Computed values

With HSE12, we obtain for a neutral Sb-site vacancy (V$_{Sb}$) (site 3 of 3) in Ca$_{2}$RhNi$_{3}$Sb$_{4}$ (P$\bar{4}$m2) (simulation box of 30 atoms) a N(E) within ~0.4 eV of E$_{F}$ of 0.373 states/eV per atom.

With DFT-PBEsol, we obtain for Sn on the Cr site (Sn$_{Cr}$) (site 1 of 2) in TiCrN$_{2}$ (P$\bar{3}$m1) (1-in-12 replacement) (remark: not the ground state) a N(E) within ~0.4 eV of E$_{F}$ of 0.524 states/eV per atom, a spin polarization P close to the Fermi level of 30.36 %, a total spin moment per cell of 26.14 μB and a maximum local spin moment of 2.312 μB.

Calculations on a neutral Hf-site vacancy (V$_{Hf}$) (site 2 of 3) in Hf$_{5}$TiC$_{2}$N$_{4}$ (P$\bar{3}$m1) (simulation box of 36 atoms) with optB88-vdW yield a N(E) within ~0.4 eV of E$_{F}$ of 0.197 states/eV per atom.

Calculations on Hf on the Cr site (Hf$_{Cr}$) in B1 chromium nitride (with 25% hafnium) with DFT-HSE06 (remark: not the ground state) yield a N(E) within ~0.4 eV of E$_{F}$ of 0.156 states/eV per atom, a spin polarization P close to the Fermi level of 11.42 %, a total spin moment per cell of 8.726 μB and a maximum local spin moment of 2.695 μB.